First-principles data

| crystal | space group | method | result | measured |
|---|---|---|---|---|
| ScGa3N4 | Cm | r²SCAN | density 5.31 g/cm³; energy above competing phases 135 meV/atom; cohesive energy 4.86 eV/atom | - |
| CrB-type tantalum monoboride | - | r²SCAN | density 14.18 g/cm³; energy above competing phases -69 meV/atom; cohesive energy 7.96 eV/atom; states at Fermi level 0.20 per eV per atom | density 14.29 g/cm³ (CrB type, X-ray) |
| CaCu2O4 | Ccce | r²SCAN | density 4.35 g/cm³; energy above competing phases 82 meV/atom; cohesive energy 4.45 eV/atom | - |
| La2ZrV2N6 | I4/mmm | r²SCAN | density 6.64 g/cm³; energy above competing phases 70 meV/atom; cohesive energy 6.19 eV/atom; states at Fermi level 0.36 per eV per atom | - |